compound	space group	functional	hole effective mass along the b axis [mₑ]	hole band mass in a direction inclined at 3° to [001] [mₑ]	effective hole mass along a direction tilted 3° from the normal to the b–c plane [mₑ]
CoV2Se4	C2/m	DFT (r2SCAN)	0.53	0.58	1.6